Calculated properties

clean monoclinic ZrO₂(1̄11) slab, O atom (in C12H10Co2O6; bonded to C, and to Zr of the surface; O-C 1.15 Å, O-surface Zr 2.55 Å) of reacted dicobalt hexacarbonyl tert-butylacetylene (rearranged), adsorbed at an areal density of 0.75/nm²
functional: r²SCAN ΔSCF on r²SCAN+rVV10 geometries
remark: not checked against measurements; other products may be lower
initial-state part of the O 1s shift (relative to O bonded to C in gaseous CCTBA): 1.00 eV

bare monoclinic HfO2(-111), N atom (bonded to H, C and Si, and to Hf of the surface; donating an H bond to O; one of 2 alike) of intact adsorbed SiH2(NHtBu)2, coverage 0.76 per nm²
functional: r²SCAN ΔSCF on r²SCAN+rVV10 geometries
remark: its lab check passed, but had no case like this; at best metastable, as a reacted form is lower
N 1s binding energy (referenced to the vacuum level of the adsorbate-free surface, calibrated to one measured line): 403.39 eV

zircon-type HfSiO₄, germanium-on-hafnium substitution, μ_tot(q = +1) = 1 μB, μ_tot(q = 0) = 0 μB
functional: r2SCAN
remark: one charge would lose its carrier to a band; this method missed its lab check
charge-state transition level (+/0) referenced to the VBM: -0.05 eV
charge-state transition level (+/0) under the CBM: 6.04 eV

a-SiO₂ (4.1 OH/nm²), reaction O-H* + SiH3Cl → O-SiH3* + HCl (first ligand exchange), A_cell = 1.45 nm²
functional: HSE06-D3(BJ)//r²SCAN+rVV10 with a ωB97M-V cluster correction
remark: not checked against measurements; one patch of a glass that a learned potential made
pre-reaction adsorption energy (negative = energetically favorable): -0.63 eV
overall reaction energy ΔE (isolated reactants → isolated products): -0.18 eV
reaction energy ΔE_r before product desorption, referenced to the separated reactants: -0.60 eV
ΔE for desorption of the volatile product: 0.42 eV

gas-phase dissociative ionization e⁻ + SbH(NEtMe)2 → Sb(NEtMe)2⁺ + H + 2 e⁻
functional: B2GP-PLYP-D3(BJ)//ωB97X-D3(BJ)
remark: not checked against measurements
0 K thermochemical limit for the reaction: 8.38 eV

NH₂/NH-terminated β-Si₃N₄(101̄0) (4.5 NH₂ nm⁻², 4.5 NH nm⁻²), gain peak (mostly the antisymmetric C-H stretch of CH3 bonded to N; the lower in wavenumber of 2 such) in the infrared difference spectrum (after less before, reacting groups only, field normal to the surface, 20 cm-1 line width) of the step N-H* + Hf(NMe2)4 → N-Hf(NMe2)3* + HNMe2, 1.3 nm² per periodic cell
functional: r²SCAN+rVV10
remark: not checked against measurements; the product may have lower forms
ΔI_IR gained per cell (equal-height single line): 21 km/mol

wurtzite AlN in P63mc, Tc on Al's site, charge -2, spin 2, about Cs symmetry, nucleus: N with 4 Al at 1.87 to 1.91 Å, 3.4 Å from the atom with the most spin, mean of 2 alike
functional: HSE06
¹⁴N isotropic hyperfine coupling constant: 2.66 MHz
¹⁴N anisotropic hyperfine constant b (A∥ = a + 2b): 0.37 MHz
¹⁴N nuclear quadrupole coupling constant: -0.06 MHz
Voronoi spin population of the atom: 0.033 electrons
s-orbital spin population in the atom's PAW sphere: 0.004 electrons
integrated p spin density inside the atomic PAW sphere: 0.014 electrons

Rh₂Si in Pnma, Co₂Si-type, b < a < c, uniaxial tension along [010], all other stress components relaxed
functional: r2SCAN
remark: past the first instability in r2SCAN
volumetric strain at a tensile strain of 12.5%: 4.1 %
volumetric strain at a tensile strain of 15%: 5.1 %
volumetric strain at a tensile strain of 17.5%: 6.0 %
volumetric strain at a tensile strain of 18.2%: 6.1 %
volumetric strain at a tensile strain of 18.8%: 6.3 %
volumetric strain at a tensile strain of 19.4%: 6.4 %

Ni₂Al₃ in P3̄m1, lithium-on-nickel substitution
functional: r2SCAN
remark: not checked against measurements
heat of solution of lithium (references: bulk Li and bulk Ni): 1.67 eV

product complex of the gas-phase ligand exchange Hf(N(CH3)2)3Cp + AlH3 → HfH(N(CH3)2)2Cp + AlH2(N(CH3)2), spin-zero state
functional: PW6B95-D3(BJ)//ωB97X-D3(BJ)
remark: not checked against measurements
enthalpy change from the free reactants at 298 K: -172.9 kJ/mol

NbC in Fm3̄m, antimony-on-carbon substitution
functional: r2SCAN
remark: not checked against measurements
Sb impurity formation energy, referenced to bulk Sb and diamond: 7.16 eV

Ta2N in P-31m, interstitial Ar, under 1 bar of Ar, if no compound forms
functional: r²SCAN+rVV10 on rescaled r²SCAN geometries
remark: not checked against measurements; the lowest interstitial has a host atom off its site, which may take a high barrier to reach; in the undisturbed crystal it would dissolve less, bind to vacancies more strongly and perhaps move faster
log10 of the argon solubility (atoms per host atom) at 100 °C: -164.9
log10 of the argon solubility (atoms per host atom) at 400 °C: -94.6
log10 of the argon solubility (atoms per host atom) at 800 °C: -61.9

zinc-blende ZnS in F-43m, Li on Zn's site
functional: r2SCAN
net atomic charge of Li from Bader analysis, defect charge state -1: 0.87 e

HfZrO4 in Pc, F on O's site next to Ta on Hf's site, an ordered alloy, in its lowest form at each charge
functional: DD-r²SCAN
remark: the pair may not be bound; not checked against measurements
relaxation volume for q = +2, E_F at the VBM: -1.6 Å3
V_rel (q = +2, E_F = CBM): 2.7 Å3
biaxial strain coefficient of the formation energy ((001) plane, tensile strain positive) in charge state +2, Fermi energy at the valence-band maximum: 13 meV/%
dE^f/dε under [100] uniaxial tension, charge state +2, E_F = E_V: -53 meV/%

Al3Ir in P63/mmc, free-standing 0.77 nm thick (0001) film, 6 atomic layers, both faces Al-terminated and cut 1.32 Å above the next Al/Ir layer
functional: RPBE on rescaled r²SCAN geometries
remark: not checked against measurements
formation energy per atom relative to the parent bulk crystal at 0 K: 0.325 eV/atom
energy relative to bulk, normalised to the nominal surface area (T = 0 K): 1.29 J/m²

NH₃ surface species on a NiAl(100) slab with aluminum termination
functional: detailed balance with unit sticking on optB88-vdW//rev-vdW-DF2
remark: the same calculation in rev-vdW-DF2 missed its lab check on binding energies
desorption rate constant at 200 °C, log10(k/s⁻¹): 2.4
desorption rate constant at 300 °C, log10(k/s⁻¹): 4.6
desorption rate constant at 400 °C, log10(k/s⁻¹): 6.1

anatase (TiO₂), ruthenium interstitial, at the global minimum of its migration energy profile
functional: r2SCAN
remark: a rival form or path lies close; not checked against measurements
relaxation volume for q = +4, E_F at the VBM: 17.2 Å3
V_rel (q = +4, E_F = CBM): 15.0 Å3

amorphous oxide with a metal composition of In:Ga:Zn = 3:1:1, O atom (bonded to 2 In and 1 Zn; to 3 In and 1 Zn without the defect; 2.23 Å from the defect) at an O vacancy (charge +2; the missing O was bonded to 3 In; nearest metals In at 2.4 Å, In at 2.5 Å, In at 3.0 Å, Zn at 3.1 Å and In at 3.2 Å)
functional: HSE06 on r²SCAN geometries
remark: such values missed their lab check; a learned potential made the glass
¹⁷O QCC (C_Q): 3.30 MHz

HNMe2 adsorbed on 4H-SiC(000-1), with one H on each top C atom, non-dissociative adsorption, θ = 1.02 nm⁻²
functional: r²SCAN+rVV10
d_min(H_ads···H_surf), nonbonded: 2.14 Å

dissociation of adsorbed N₂O into adsorbed N₂ and O on PF₃-precovered Ir(111) (2.9 PF₃ per nm²), slab cell with a surface area of 1.03 nm²
functional: optB88-vdW//rev-vdW-DF2
remark: the same calculation in rev-vdW-DF2 missed its lab check on clean surfaces' barriers
activation energy (E_a) relative to the adsorbed reactant state: 0.09 eV
reverse barrier referenced to the products adsorbed separately: 2.29 eV
E_TS relative to the gas-phase reactant: -0.62 eV
change in transition-state energy from the clean surface, with both energies relative to the gas: -0.04 eV

thermal atomic layer deposition of Ti₅Si₃ from Ti(C₆H₆)₂ followed by Si₃H₈ on the mixed Si/Ti-terminated Ti₅Si₃(0001) surface, doses: 10 Pa for 2 s then 100 Pa for 10 s, with 5 s purges
functional: a mean-field microkinetic model on rev-vdW-DF2 (worse than guessing on published processes)
remark: this model missed its lab check; growth from the precursor alone may be false; the model has no sink for the precursor's carbon, so any that stays limits growth; no growth of Ti5Si3; that may be false, as this functional puts deposition too far uphill
net growth per cycle of silicon at a deposition temperature of 200 °C: 0.038 atoms/nm²
net growth per cycle of titanium at a deposition temperature of 200 °C: 0.019 atoms/nm²

pristine (110) facet of RuO₂, recoil ejection of O from the surface, 6.021 eV O recoil perpendicular to and away from the surface, outermost site, 2 O–Ru surface bonds, cell area 1.18 nm², 0 K, one run
functional: r²SCAN molecular dynamics
O kinetic energy perpendicular to the surface at 6.6 fs: 4.51 eV
O kinetic energy perpendicular to the surface at 14.87 fs: 2.53 eV
O kinetic energy perpendicular to the surface at 26.24 fs: 1.21 eV
O kinetic energy perpendicular to the surface at 39.36 fs: 0.71 eV
O kinetic energy perpendicular to the surface at 60.36 fs: 0.43 eV

clean Rh(111) surface, etch step CF4(g) → CF3 (on 1 Rh) + F (on 3 Rh) (CF4 breaking its C-F bond), 0.99 nm² slab cell
functional: rev-vdW-DF2//r²SCAN+rVV10
remark: not checked against measurements; its electronic state is in doubt; r2SCAN+rVV10's magnetism here may be an artefact
energy barrier from the adsorbed state: 1.95 eV
transition state energy with respect to the separated reactants: 1.81 eV
reverse barrier: 2.08 eV
overall activation energy, taken as the largest climb from any state to a later one: 1.95 eV

gaseous TiF3Cl, name: chlorotrifluorotitanium
functional: binary-encounter-Bethe (BEB) theory on G0W0 levels//ωB97X-D3(BJ)
remark: not checked against measurements
total electron-impact ionization cross section at 200 eV: 8.41 Å²
total electron-impact ionization cross section at 500 eV: 5.38 Å²
total electron-impact ionization cross section at 1000 eV: 3.39 Å²

ZB GaAs, defect pair of a nitrogen-on-arsenic substitution and a hydrogen interstitial, charge 0, spin 1/2, about C3v symmetry, nucleus: As with 4 Ga at 2.43 to 2.45 Å, 2.43 Å from the atom with the most spin, mean of 3 alike
functional: HSE06
C_Q(⁷⁵As): 6.36 MHz
η_Q: 0.21
Voronoi spin population of the atom: 0.050 electrons
s-orbital spin population in the atom's PAW sphere: 0.003 electrons
integrated p spin density inside the atomic PAW sphere: 0.018 electrons
d-orbital spin population in the atom's PAW sphere: 0.003 electrons

cluster of 4 Pd atoms on Si(111) with each top Si atom bonded to one CH₃, lowest total energy among the structures sampled, no cluster-surface reaction
functional: PBEsol
remark: the same calculation in r2SCAN+rVV10 missed its lab check; may include a change of the surface itself; an atom lies within the surface; the lowest form lies wholly beneath the top layer; the flat form isn't level
per-atom dissociation energy of the supported cluster into isolated adatoms: 0.27 eV

amorphous oxide of In and Zn in the atomic ratio 2:1, Zn atom (bonded to 4 O; 3.63 Å from the defect) at an O vacancy holding two H (charge 0; as two H on metals; the missing O was bonded to 4 In; nearest metals In at 1.7 Å, In at 2.4 Å, In at 2.4 Å, In at 2.8 Å and Zn at 3.7 Å)
functional: r2SCAN
remark: not checked against measurements; a learned potential made the glass; includes a lasting rearrangement of the glass; with the core hole its sign may differ
Zn 1s BE shift (initial state only) vs. mean Zn BE of the defect-free film: 0.27 eV
defect-induced initial-state shift in the Zn 1s binding energy of the same atom: 0.24 eV

TiSi₂ in Cmcm, B at a vacancy trap on the Ti sublattice, B surrounded by 3 Si and 3 Ti, Si shifted off lattice sites, counting vacancy formation, α-rhombohedral B as source, removed Ti relative to pure Ti
functional: r²SCAN+rVV10 on rescaled r²SCAN geometries
remark: not checked against measurements
dissolution energy neglecting zero-point vibrations: 4.48 eV

amorphous oxide with a metal composition of In:Ga:Zn = 2:1:2, O atom (bonded to 1 In and 3 Zn; 3.97 Å from the defect) at interstitial H (charge +1; as a hydroxyl; nearest metals Zn at 2.5 Å, Ga at 2.5 Å, Zn at 2.5 Å, In at 2.7 Å and In at 2.7 Å)
functional: r2SCAN
remark: not checked against measurements; a learned potential made the glass; includes a lasting rearrangement of the glass; without the cell's charged background, about 0.2 eV higher per unit of positive charge; with the core hole its sign may differ
O 1s BE shift (initial state only) vs. mean O BE of the defect-free film: -0.41 eV
defect-induced initial-state shift in the O 1s binding energy of the same atom: 0.14 eV

surface reaction Al(C₂H₅)₃(ads) → Al(C₂H₅)₂(ads) + C₂H₅(ads) on Al/Ir-terminated IrAl(110) with preadsorbed Ir at a coverage of 15.6 nm⁻², slab cell with a surface area of 1.02 nm²
functional: harmonic transition-state theory on r²SCAN+rVV10//rev-vdW-DF2
remark: the same calculation in rev-vdW-DF2 missed its lab check on clean surfaces' barriers; no saddle, as the path falls straight to the products; may be too fast, as any rise to the separated fragments isn't counted
log10 of the fraction of gas-phase collisions with the surface that lead to reaction at 300 °C: 0.0

intergranular diffusion of C along the Σ5 (210)[001] symmetrical tilt boundary in fcc Au
functional: RPBE
remark: the same calculation in r2SCAN missed its lab check
carbon interstitial migration energy in the [001] direction: 0.39 eV
carbon interstitial migration energy in the [12̄0] direction: 0.46 eV

Si-O bond breaking by aqueous HF/HCl etchant in the Si(CH₃)(OH)₂-OSi(OH)₃ cluster model of low-k carbon-doped oxide, 3 extra explicit H2O, [preassociated etchant] = 1 M, associative mechanism
functional: ωB97M-V/SMD//B3LYP-D4
remark: this method missed its lab check
effective activation Gibbs energy at 25 °C (maximum rise above the lowest preceding minimum, reactants included): 42.3 kJ/mol
log10 of the Eyring rate constant per bond (s⁻¹) at 25 °C and 1 M preassociated etchant: 5.4